{"compound": "adsorbate-free Si(001)-(2x1)", "system": "band of the wag of SiH2 bonded to Si (mixed with the wag of H bonded to two Si; one mode per cell) at the reacting site after the step Si2H6(g) → Si2H5* + H* (at the two atoms of one dimer (bare Si and bare Ge)), 2.4 nm² cell", "method": "r²SCAN+rVV10", "remark": "the product may have lower forms", "share of the named motion in the band [%]": 49}
{"compound": "ordered Ga0.25Al0.75P", "space_group": "P-43m", "system": "Bi_P center, an ordered alloy, in the growth that favours it most, with chemical potentials relative to the elements of 0 eV for Bi and -1 eV for P", "method": "r²SCAN with HSE06 band edges", "remark": "an unsure finite-size correction; not checked against measurements", "formation energy with Fermi level at valence band top (charge +3) [eV]": 1.56}
{"compound": "amorphous InGaZnO_x (In/Ga/Zn molar ratio 1/1/4)", "system": "O atom (bonded to 2 In and 1 Ga; 3.28 Å from the defect) at an O vacancy (charge +2; the missing O was bonded to 2 In and 2 Zn; nearest metals Zn at 2.4 Å, In at 2.4 Å, In at 2.4 Å, Zn at 2.9 Å and Zn at 3.4 Å)", "method": "r2SCAN", "remark": "not checked against measurements; a learned potential made the glass; without the cell's charged background, about 0.2 eV higher per unit of positive charge; with the core hole its sign may differ", "initial-state O 1s binding-energy shift (relative to its element's mean in the defect-free film) [eV]": 0.04, "initial-state O 1s binding-energy shift (relative to the same atom without the defect) [eV]": 0.31}
{"compound": "alpha2-Au3Zn", "system": "r2SCAN structure, axes c < b < a", "method": "HSE06 + Boltzmann transport with a constant relaxation time", "remark": "the same calculation in r2SCAN missed its lab check on Hall coefficients for a constant mean free path", "ordinary weak-field Hall coefficient at 295 K (negative if electron-like) (field along a) [×10⁻¹⁰ m³/C]": 0.192, "ordinary weak-field Hall coefficient at 295 K (negative if electron-like) (field along b) [×10⁻¹⁰ m³/C]": 4.92, "ordinary weak-field Hall coefficient at 295 K (negative if electron-like) (field along c) [×10⁻¹⁰ m³/C]": 3.82, "ordinary weak-field Hall coefficient at 295 K (negative if electron-like) (averaged over directions) [×10⁻¹⁰ m³/C]": 2.98}
{"compound": "the reaction SiHI2* → SiI2* + H* on Si-terminated NbSi2(10-12)", "method": "harmonic transition-state theory on rev-vdW-DF2", "remark": "this method missed its lab check on barriers; the surface itself rearranges", "log10 of the backward rate constant in s⁻¹ (300 °C, per site at unit coverages)": 8.4}
{"compound": "fcc Ir Σ11 (113)[1-10] symmetric tilt GB with Zn at the boundary", "system": "substituting for Ir, 8.16 solute atoms per nm²", "method": "PBEsol + spin-orbit coupling + Landauer transport", "remark": "the same calculation in r2SCAN missed its lab check on pure metals' clean boundaries; may not be converged", "specific resistance added to the clean boundary's [fΩ m²]": 0.383, "specific resistance [fΩ m²]": 0.711, "mean electron reflection probability [%]": 58.0, "Landauer conductance per area [×10¹⁵ S/m²]": 0.8147}
{"compound": "gas-phase dissociative electron attachment e⁻ + SiF(OMe) → Si(OMe) + F⁻", "method": "ωB97M-V//ωB97X-D3(BJ)", "remark": "not checked against measurements", "thermochemical threshold energy at 0 K [eV]": 3.25}
{"compound": "clean W(110) surface", "system": "reaction Mo(CO)6 → Mo(CO)5* + CO* at a full inhibitor layer of acetic acid (bound by AcOH → C2H3O2* + ½ H2; 7.4 per nm²), 1.48 nm² cell, gas at 10 Pa", "method": "transition-state theory on r²SCAN+rVV10", "remark": "not checked against measurements; a structure isn't fully relaxed; from a constrained structure, not a true saddle; the final products' energy is unknown; the inhibitors move aside, over an unknown barrier; with estimated vibrations", "log10 of the net rate per site in s⁻¹, ignoring competing reactions (150 °C)": -68.1, "log10 of the net rate per site in s⁻¹, ignoring competing reactions (250 °C)": -55.6, "log10 of the net rate per site in s⁻¹, ignoring competing reactions (350 °C)": -47.1}
{"compound": "shandite-type Rh3Tl2S2", "system": "r2SCAN structure", "method": "PBEsol + Boltzmann transport with a constant mean free path", "remark": "not checked against measurements", "transverse orbital magnetoresistance Δρ/ρ (averaged over three axes, with field times mean free path at 100 T nm) [%]": 0.42, "transverse orbital magnetoresistance Δρ/ρ (averaged over three axes, with field times mean free path at 1000 T nm) [%]": 16, "longitudinal orbital magnetoresistance Δρ/ρ (averaged over three axes, with field times mean free path at 100 T nm) [%]": 0.42, "longitudinal orbital magnetoresistance Δρ/ρ (averaged over three axes, with field times mean free path at 1000 T nm) [%]": 14}
{"compound": "interstitial H near the interface of Al2O3 on As-terminated In0.5Ga0.5As(001)", "system": "5.0 Å into the amorphous Al2O3 from interface 1, the upper As-terminated (001) face of In0.5Ga0.5As against Al2O3, bonded to 1 O at charge +1, bonded to 2 Al at charge -1, Fermi level at the VBM of In0.5Ga0.5As, against H2 molecules", "method": "HSE06", "remark": "one site in one model; its depth differs with its charge; not checked against measurements", "formation energy (charge -1) [eV]": 0.54}
{"compound": "Si27C18O45H54 model of porous organosilicate glass (SiCOH) with two methyls for every three silicon atoms", "system": "one CH4 molecule, at one cell's bottleneck, centred 2.66 Å from the nearest atom of the undisturbed glass, closest contact H to H 2.25 Å", "method": "PBE0-D3(BJ) on r²SCAN+rVV10 geometries", "remark": "not checked against measurements; the glass is a bond-switching model; one of the path's saddles is unconfirmed, so the barrier may be too low", "barrier to permeation (highest point of the easiest path through the glass, relative to the free gas) [eV]": -0.18, "barrier to diffusion (highest point of the easiest path through the glass, relative to the lowest site) [eV]": 0.11}
{"compound": "ferroelectric LiTaO3", "system": "Ge_Li center", "method": "HSE06", "remark": "this charge state isn't settled", "distance from the Ge atom to its nearest neighbour, O (charge +3) [Å]": 1.87, "displacement of the Ge atom from the lattice site (charge +3) [Å]": 0.21, "distance from the Ge atom to its nearest neighbour, O (charge +1) [Å]": 2.19, "displacement of the Ge atom from the lattice site (charge +1) [Å]": 0.11}
{"compound": "amorphous InGaZnO_x (In/Ga/Zn molar ratio 2/3/1)", "system": "In atom (neighbours O at 2.05, 2.09, 2.13, 2.34 and 2.38 Å; nearest metal Ga at 3.18 Å; 2.23 Å from the defect) at an O vacancy (charge +1; the missing O was bonded to 2 In and 2 Ga; nearest metals Ga at 1.8 Å, Ga at 2.1 Å, In at 2.2 Å, In at 2.5 Å and Zn at 3.3 Å)", "method": "LAK on r²SCAN geometries", "remark": "not checked against measurements; a learned potential made the glass; the isotropic part lacks core polarization; this form is never the stable one in HSE06", "isotropic ¹¹⁵In hyperfine coupling [MHz]": 111, "principal ¹¹⁵In hyperfine value (smallest in size) [MHz]": 103, "principal ¹¹⁵In hyperfine value (middle in size) [MHz]": 106, "principal ¹¹⁵In hyperfine value (largest in size) [MHz]": 123}
{"compound": "the reaction SiH2Cl2* → SiHCl2* + H* on Si-terminated C54-TiSi2(111)", "method": "optB88-vdW//rev-vdW-DF2", "remark": "not checked against measurements", "reaction energy (each species adsorbed separately) [eV]": -0.53}
{"compound": "amorphous form of Ga2O3", "system": "O atom (bonded to 3 Ga; 3.06 Å from the defect) at an O vacancy (charge 0; the missing O was bonded to 3 Ga; nearest metals Ga at 1.4 Å, Ga at 1.6 Å, Ga at 2.1 Å, Ga at 3.0 Å and Ga at 3.4 Å)", "method": "HSE06 on r²SCAN geometries", "remark": "such values missed their lab check; a learned potential made the glass", "quadrupole coupling C_Q of ¹⁷O [MHz]": 6.17}
{"compound": "gas-phase reaction Al(NHtBu)3 → Al(NHtBu)2 + NHtBu", "method": "PBE0-D3(BJ)", "remark": "not checked against measurements", "bond dissociation enthalpy at 298 K [kJ/mol]": 388.9, "reaction entropy at 298 K and 1 bar [J/(mol K)]": 215}
{"compound": "rutile GeO2", "space_group": "P42/mnm", "system": "B on O's site", "method": "DD-RSH-CAM", "remark": "an unsure finite-size correction; the host's gap may be too wide", "transition level above valence band (+5/+3) [eV]": 3.16, "transition level below conduction band (+5/+3) [eV]": 2.08}
{"compound": "an isolated pair of neutral Mg and V atoms", "system": "lowest electronic state found", "method": "scalar-relativistic r²SCAN", "energy of the next electron configuration found above the lowest (1.8 Å apart) [eV]": 0.47, "energy of the next electron configuration found above the lowest (2 Å apart) [eV]": 0.10, "energy of the next electron configuration found above the lowest (2.2 Å apart) [eV]": 0.20, "energy of the next electron configuration found above the lowest (2.4 Å apart) [eV]": 0.29, "energy of the next electron configuration found above the lowest (2.6 Å apart) [eV]": 0.23}
{"compound": "gaseous SbMe2(NCO)", "system": "name: (isocyanato)dimethylantimony", "method": "ωB97X-D3(BJ)", "Hirshfeld charge on the Sb atom [e]": 0.44, "Hirshfeld charge on each methyl ligand [e]": -0.07, "Hirshfeld charge on the isocyanato ligand [e]": -0.30}
{"compound": "antipolar orthorhombic Hf0.5Zr0.5O2 (Pbca) with 3.12 cat.% La, 3.12 cat.% Ga and charge-compensating oxygen vacancies (1.56% of O sites)", "system": "stress-free, one quasi-random Hf15Zr15LaGaO63 cell", "method": "r²SCAN+rVV10", "effective coordination number of Ga": 5.5, "mean bond length of Ga [Å]": 2.017, "effective coordination number of O": 3.4, "mean bond length of O [Å]": 2.135}
{"compound": "low-density non-crystalline InGaZnO4 (mass density 5.24 g/cm³)", "system": "In atom (bonded to 5 O at 2.07 to 2.35 Å), defect-free, quenched sample 3", "method": "HSE06 on r²SCAN geometries", "remark": "such values missed their lab check, which had only other elements; a learned potential made the glass", "quadrupole coupling C_Q of ¹¹⁵In [MHz]": -227}
{"compound": "Rh", "space_group": "Fm-3m", "system": "O atoms randomly occupying interstitial sites, 12.0 per 100 lattice sites, atoms at rest, averaged over directions", "method": "PBEsol + Kubo-Greenwood", "remark": "not checked against measurements", "residual resistivity [μΩ cm]": 44.1, "residual resistivity per defect concentration [μΩ cm per % of sites]": 3.7}
{"compound": "amorphous form of In2O3", "system": "O atom (bonded to 3 In; to 4 In without the defect; 3.05 Å from the defect) at interstitial H (charge -1; as a hydroxyl; nearest metals In at 2.6 Å, In at 2.7 Å, In at 2.8 Å, In at 2.9 Å and In at 2.9 Å)", "method": "r2SCAN", "remark": "such values missed their lab check; a learned potential made the glass; it may ionize in a larger cell; metals trap two of the electrons, and in HSE06 such forms are almost never as stable as charge +1; includes a lasting rearrangement of the glass", "quadrupole coupling C_Q of ¹⁷O [MHz]": 4.24, "field-gradient asymmetry η": 0.41}
{"compound": "GaP", "space_group": "F-43m", "system": "interstitial hydrogen atom at a (110)-oriented antiphase boundary, after sliding sideways from the ideal structure, charge +1", "method": "HSE06 on r²SCAN geometries (VASP)", "remark": "not checked against measurements", "segregation energy (on the lowest site in the fault, negative if bound) [eV]": -0.719}
{"compound": "a 3-layer stack of WSi2N4 in AbBcBbA CaAbAaC AcCbCcA stacking", "system": "sites lettered from the bottom, anions in capitals", "method": "rev-vdW-DF2", "remark": "not checked against measurements", "lattice constant (fixed at the lone layer's) [Å]": 2.909, "interlayer binding energy (per interface) [meV/Å²]": 24.84, "electrostatic potential step (vacuum above minus below) [mV]": -139.5, "out-of-plane 2D polarization (positive upward) [pC/m]": -1.235}
{"compound": "a-In-Zn-O (cation ratio In:Zn = 1:3)", "system": "O atom (bonded to 2 In and 2 Zn; 3.10 Å from the defect) at an O vacancy holding one H (charge -1; as H on metal; the missing O was bonded to 1 In and 3 Zn; nearest metals Zn at 2.0 Å, Zn at 2.1 Å, Zn at 2.4 Å, In at 2.5 Å and Zn at 3.1 Å)", "method": "r2SCAN", "remark": "not checked against measurements; a learned potential made the glass; it may ionize in a larger cell; metals trap two of the electrons, and in HSE06 such forms are almost never as stable as charge +1; includes a lasting rearrangement of the glass; without the cell's charged background, about 0.2 eV higher per unit of positive charge; with the core hole its sign may differ", "initial-state O 1s binding-energy shift (relative to its element's mean in the defect-free film) [eV]": 0.43, "initial-state O 1s binding-energy shift (relative to the same atom without the defect) [eV]": 0.35}
{"compound": "Co at the fcc Cu Σ27(115)[1-10] symmetric tilt grain boundary", "system": "most stable site, one solute atom per 1.00 nm²", "method": "r2SCAN", "shortest Co-Cu distance from the solute [Å]": 2.53, "Bader charge of the Co solute [e]": 0.24, "Hirshfeld magnetic moment of the Co solute [μB]": 1.90, "Voronoi volume of the Co solute [Å³]": 12.6}
{"compound": "beta-Si3N4", "space_group": "P63/m", "system": "Y on Si's site, charge -1", "method": "HSE06", "remark": "its small supercell probably lowers the symmetry", "on-site force constant of Y (softest direction) [eV/Å²]": 20.8, "on-site force constant of Y (intermediate direction) [eV/Å²]": 25.3, "on-site force constant of Y (stiffest direction) [eV/Å²]": 31.5}
{"compound": "excess Al atom in non-crystalline Ta3N5", "system": "Fermi level at mid-gap", "method": "r²SCAN+rVV10 on r²SCAN geometries", "remark": "not checked against measurements; a learned potential made the glass", "most stable charge state [e]": 3}
{"compound": "Sn-doped rutile TiO2 (2 Sn replacing Ti in 8 formula units)", "system": "one quasi-random cell, stress-free, space group P1", "method": "r²SCAN+rVV10", "remark": "not checked against measurements", "mean bond length of Ti [Å]": 1.958, "shortest bond of Ti [Å]": 1.898, "effective coordination number of Ti": 5.9, "largest displacement of Ti from its ideal site [Å]": 0.12, "mean bond length of Sn [Å]": 2.045, "shortest bond of Sn [Å]": 2.010}
{"compound": "wurtzite AlN co-doped with Be (8.33% of cation sites) and Si (8.33% of cation sites)", "system": "stress-free, one quasi-random Al40Be4Si4N48 cell, single domain", "method": "r2SCAN", "remark": "the same calculation in r2SCAN+rVV10 missed its lab check", "piezoelectric constant d33 [pm/V]": 4.6, "piezoelectric constant d31 [pm/V]": -1.9, "piezoelectric constant d15 [pm/V]": -1.9, "piezoelectric constant d33,f of a clamped film (along c) [pm/V]": 3.61}
{"compound": "wurtzite ZnO", "space_group": "P63mc", "system": "Mo_Zn center, charge +4, no free-carrier scattering, 1e20 defects/cm³", "method": "r²SCAN + T-matrix and Boltzmann transport", "remark": "this method missed its lab check on dopants that give free carriers; the change in the bonds probably reaches beyond the atoms calculated; rough, as a distortion around the defect is nearly unstable", "mean phonon-defect scattering rate from the mass change alone (1.5 THz) [ns⁻¹]": 0.26, "mean phonon-defect scattering rate from the mass change alone (2 THz) [ns⁻¹]": 1.2, "mean phonon-defect scattering rate from the mass change alone (3 THz) [ns⁻¹]": 11, "mean phonon-defect scattering rate from the mass change alone (4 THz) [ns⁻¹]": 9.2}